According to DFT (LDA), a neutral Sn-on-Te antisite (next to 1 Ca, 3 Pb and 2 Sn) in CaPb2SnTe4 (space group P2/m) (32-atom cell) has a calculated largest spacing between adjacent energy levels near the Fermi level of 0.439 eV and a calculated occupied-unoccupied gap of 0.000 eV. At the DFT-HSE06 level, a (10-10) slab of gamma-MnSe (3.6 Å film) (remark: not the ground state) shows a surface energy γ of 0.34 J/m². According to DFT-PBEsol, a selenium-on-phosphorus substitution (next to 2 Al and 2 Ga) in GaAl3P2Sb2 (space group Cm, #8) (1 in 12) has a calculated largest spacing between adjacent energy levels near the Fermi level of 0.474 eV and a calculated occupied-unoccupied gap of 0.000 eV. At the PET-OMat-S (machine-learned potential) level, Mg4Pt2PdAg (space group R-3m, #166) (remark: without LO-TO splitting) shows a highest Γ-point phonon frequency of 282 cm-1. At the DFT-HSE06 level, a (010) slab of BaAgBiSe3 (space group P21/m, #11) (4.3 Å film) shows a calculated band-gap energy of 2.39 eV. At the HISS level, the (101) surface of HfTa5Mo4 (space group P4/mmm) (6.3 Å film) shows a density of states within about 0.2 eV of the Fermi energy of 0.728 states/eV per atom. According to DFT-PBEsol, MgIrZn (space group I4mm) (remark: without LO-TO splitting) has a highest Γ-point phonon frequency of 311 cm-1. According to DFT-HSE06, the (11-20) surface of Au3Cu (space group R-3m) (5.7 Å film) (remark: doubtful) has a density of states within about 0.2 eV of the Fermi energy of 0.234 states/eV per atom.